Simulation summary

## rhombohedral Al$_3$PtTi$_2$ in R$\bar{3}$m, rhombohedral
EAM (force field) results
remark: doubtful: it relaxed to a cell whose proportions differ from the given one's by over 8%
bulk modulus: 96 GPa

## tetragonal SnHgN$_2$ in I$\bar{4}$2d, tetragonal
optB88-vdW results
bulk modulus: 104 GPa